Simulation summary

Within HSE06 hybrid DFT, a Sr–Ti defect pair (SrHf–TiHf) in baddeleyite-type HfO2 (lowest-energy structure taken separately for each charge) (remark: not checked against measurements) is found to have a change in charged-state formation energy at EF = VBM, q = -2, hydrostatic ΔV/V = -1.5% of 233 meV, a change in charged-state formation energy at EF = VBM, q = -2, hydrostatic ΔV/V = +1.5% of -213 meV, a change in defect formation energy at -2% biaxial strain in the (001) plane for charge state -2, with the Fermi level at the VBM of 393 meV, a change in defect formation energy at +2% biaxial strain in the (001) plane for charge state -2, with the Fermi level at the VBM of -355 meV, a ΔEf (q = -2, EF = E_VBM) at -1% strain under uniaxial stress along [100] of 137 meV and a ΔEf (q = -2, EF = E_VBM) at +1% strain under uniaxial stress along [100] of -141 meV.

A Se–Cl defect pair (Se_Si–Cl_i) in diamond cubic Si [Fd-3m, #227] (lowest-energy structure taken separately for each charge) was studied in HSE06 hybrid DFT, where its change in charged-state formation energy at EF = VBM, q = +1, hydrostatic ΔV/V = -1.5% equals 213 meV, its change in charged-state formation energy at EF = VBM, q = +1, hydrostatic ΔV/V = +1.5% equals -210 meV, its change in defect formation energy at +2% biaxial strain in the (001) plane, most favorable orientation, charge state +1, Fermi level at the VBM equals -241 meV, its ΔE_form (-1% strain, uniaxial stress ∥ [110], q = +1, EF at VBM, most stable orientation) equals 50 meV and its ΔE_form (+1% strain, uniaxial stress ∥ [110], q = +1, EF at VBM, most stable orientation) equals -167 meV.